1. Mg2Au6Sn [C2/m]: DFT (r2SCAN) lightness in the CIE L*a*b* color space 89, CIE 1976 a* coordinate 0.00, colour coordinate b* 4, C* value in CIELAB color space 4
2. Hf6Zn7 [No. 166]: DFT (r2SCAN) DOS at the Fermi level (SOC included) 0.49 per eV per atom, cohesive energy per atom with spin-orbit coupling (SOC) 3.83 eV atom⁻¹
3. Tl2CoGeO6 [R3]: r²SCAN+U mean Bader effective charge Q_B of Tl 1.62 e, mean Bader effective charge Q_B of Co 1.43 e, mean Bader effective charge Q_B of Ge 2.50 e, mean Bader effective charge Q_B of O -1.19 e
4. Y2NbRuSi2 [No. 115]: DFT (r2SCAN) d_NN(Nb–Si) 2.60 Å, d_NN(Ru–Si) 2.60 Å, d_NN(Y–Si) 2.95 Å
5. ScNb [No. 11]: DFT (r2SCAN) magnitude of the Nb quadrupole coupling constant 28.6 MHz, highest pure quadrupole resonance frequency of niobium 4.76 MHz
6. Mg3RhPd2Ga3 [P-62m]: DFT (r2SCAN) atomic volume 16 Å³ per atom
7. TiIr6Al5 [No. 71]: DFT (r2SCAN) modulus of rigidity 123 GPa, Young's modulus (Y) 317 GPa, negative ratio of transverse to axial strain 0.29, mass density 13.5 g/cc, bulk modulus 248 GPa, universal anisotropy index (5G_V/G_R + K_V/K_R − 6) 0.47
8. RhSbS [No. 29]: DFT (r2SCAN) electron effective mass along c 0.91 m_e, m_e*[100] 0.96 m_e, electron effective mass m_e* along the b direction 1.1 m_e